First-principles data

r²SCAN+rVV10 gives a short-circuited TaN(111)/HfO₂(001)/TaN(111) capacitor with a polar Pca2_1 film and N-terminated electrodes (8 cation planes thick, rock-salt TaN strained to fit the film, abrupt single-domain model, polarization counted from cubic fluorite, at the interface that the polarization points toward) (remark: not checked against measurements; an electrode reconstructed; the film reconstructed here) an interfacial Hf–Ta contact density (Hf in the film, Ta in the electrode) of 25.5 per nm², a minimum d(Hf–Ta) across the interface (film Hf, electrode Ta) of 2.88 Å and an average contact length d_avg from hafnium in the film to tantalum in the electrode of 3.48 Å. r²SCAN+rVV10 gives a short-circuited TaN(111)/Hf₀.₅Zr₀.₅O₂(001)/TaN(111) capacitor with a polar Pca2_1 film and Ta-terminated electrodes (6 cation planes thick, ordered alloy, rock-salt TaN strained to fit the film, abrupt single-domain model, polarization counted from cubic fluorite, at the interface that the polarization points toward) (remark: not checked against measurements; an electrode reconstructed) an interfacial Hf–Ta contact density (Hf in the film, Ta in the electrode) of 15.1 per nm², a minimum d(Hf–Ta) across the interface (film Hf, electrode Ta) of 2.91 Å and an average contact length d_avg from hafnium in the film to tantalum in the electrode of 3.35 Å. r²SCAN+rVV10 gives a shorted capacitor of polar (Pca21) Hf0.5Zr0.5O2 (001) between Ta(001) electrodes (8 cation planes thick, ordered alloy, bcc Ta strained to fit the film, abrupt single-domain model, polarization counted from cubic fluorite, at the interface that the polarization points away from) (remark: not checked against measurements) an interfacial Hf–Ta contact density (Hf in the film, Ta in the electrode) of 11.4 per nm², a minimum d(Hf–Ta) across the interface (film Hf, electrode Ta) of 3.04 Å and an average contact length d_avg from hafnium in the film to tantalum in the electrode of 3.60 Å.